Computed values

The (100) surface of Nb2IrSi2 (space group P4/mbm) (12.2 Å film) was studied in GGA-PBEsol, where its WF equals 4.3 eV.

Within BLYP, a (1 1 0) slab of CaCl2-type platinic oxide (slab thickness = 15.9 Å) is found to have a WF of 6.4 eV.

A (110) film of Ba₃Pd₂Ge₄ (barium palladium germanide) (roughly 8 angstroms thick, using the ordered phase's crystallographic axes, outermost palladium atoms replaced by nickel) was studied in GGA-PBEsol, where its WF equals 3.1 eV.

A (0 1 0) slab of RuBiSb (ruthenium bismuth antimonide) (space group No. 14) (slab thickness = 10.2 Å) was studied in HLE16, where its WF equals 5.2 eV.

Within BEEF-vdW, a (101̄0) slab of TiNiSi (titanium nickel silicide) (space group No. 189) (slab thickness = 10.5 Å) is found to have a WF of 3.8 eV.

A (101̄0) slab of intermetallic HfZr₂ (space group No. 191) (slab thickness = 12.9 Å) was studied in r²SCAN, where its WF equals 3.2 eV.

Within rev-vdW-DF2, a (112̄0) slab of intermetallic Mg₃Pd₄Al₂ (space group No. 164) (slab thickness = 8.7 Å) is found to have a WF of 4.4 eV.

Within GGA-PBEsol, a (1 0 0) slab of La₃GaSi (lanthanum gallium silicide) (space group No. 11) (slab thickness = 13.7 Å) is found to have a WF of 4.0 eV.

A (112̄0) slab of Mn₂AuC (manganese gold carbide) (space group No. 166) (slab thickness = 4.3 Å) was studied in HSE03 (remark: doubtful), where its WF equals 4.1 eV.

The (101) surface of VMo4Si3 (space group I4/mcm) (10.7 Å film) was studied in r2SCAN+SOC, where its WF equals 4.3 eV.

Within LDA, a (0 1 0) slab of intermetallic NbMo₄ (space group No. 69) (slab thickness = 9.0 Å) is found to have a WF of 4.4 eV.

Within HSE, a (0 1 0) slab of intermetallic PtSn₂ (space group No. 14) (slab thickness = 13.1 Å) is found to have a WF of 4.2 eV.

A (0 0 1) slab of intermetallic Hf₆CuZn₅ (space group No. 71) (slab thickness = 6.9 Å) was studied in r2SCAN+SOC, where its WF equals 4.4 eV.

A (1 0 0) slab of TiVO₄ (titanium vanadium oxide) (space group No. 51) (slab thickness = 7.6 Å) was studied in HISS (remark: doubtful: this k-mesh is coarse for a metal), where its WF equals 6.1 eV.

A (1 0 1) slab of ordered NbW₀.₂Mo₀.₈ (space group No. 123) (slab thickness = 12.5 Å) was studied in rev-vdW-DF2, where its WF equals 4.0 eV.

The (11-20) surface of CaYPt4In2 (space group P-6m2) (6.8 Å film) was studied in GGA-PBEsol, where its WF equals 4.0 eV.

Within HSE, a (001) film of intermetallic La₂Rh₂Zn (roughly 12 angstroms thick, using the ordered phase's crystallographic axes, outermost rhodium atoms replaced by cobalt) is found to have a WF of 3.2 eV.

Within MGGAC, a (0 1 0) slab of intermetallic Sr₂Pt₂InSn₃ (space group No. 8) (slab thickness = 11.1 Å) is found to have a WF of 3.9 eV.

A (1 1 0) slab of intermetallic Nb₄Mo (space group No. 87) (slab thickness = 20.6 Å) was studied in HSE12, where its WF equals 3.7 eV.

The (001) surface of Ta8Au (space group I4/mmm) (5.1 Å film) was studied in HSE, where its WF equals 3.7 eV.

Within AM05, a (1 0 0) slab of HfNbTi₂O₈ (hafnium niobium titanium oxide) (space group No. 65) (slab thickness = 9.9 Å) (remark: doubtful) is found to have a WF of 4.3 eV.

Within r²SCAN, a (112̄0) slab of HgP₂ (mercury phosphide) (space group No. 194) (slab thickness = 9.9 Å) is found to have a WF of 5.1 eV.

A (110) film of intermetallic LaSc₂Al₃ (roughly 12 angstroms thick, using the ordered phase's crystallographic axes, outermost aluminum atoms replaced by indium) was studied in HSE, where its WF equals 3.6 eV.

A (1 0 0) slab of intermetallic BaGa (space group No. 139) (slab thickness = 14.6 Å) was studied in v2-sregTM, where its WF equals 3.2 eV.

A (0 1 0) slab of intermetallic Rh₅Sn (space group No. 12) (slab thickness = 5.8 Å) was studied in LDA, where its WF equals 5.2 eV.

A (1 1 0) slab of intermetallic TiNb₂Mo₃ (space group No. 38) (slab thickness = 7.8 Å) was studied in GGA-PBEsol, where its WF equals 3.9 eV.

Within LDA, the (111) surface of Ti3Ga (space group Pm-3m) (6.9 Å film) is found to have a WF of 4.4 eV.

Within HSE, a (112̄0) slab of intermetallic AgCu₃Ni₂Sn₂ (space group No. 166) (slab thickness = 8.6 Å) is found to have a WF of 4.5 eV.

Within GGA-PBEsol, a (1 0 0) slab of intermetallic ScPd₄Au (space group No. 65) (slab thickness = 8.0 Å) is found to have a WF of 4.7 eV.

A (0 1 0) slab of intermetallic CaAuInGa (space group No. 36) (slab thickness = 10.5 Å) was studied in r²SCAN, where its WF equals 3.2 eV.

Within HSE, a (1 1 0) slab of intermetallic WMo₂Co₂ (space group No. 107) (slab thickness = 10.9 Å) is found to have a WF of 5.0 eV.

A (010) film of Sr₂Ag₂Ge (strontium silver germanide) (~12 Å thick, indexed on the ordered crystal's axes) was studied in GGA-PBEsol, where its WF equals 3.0 eV.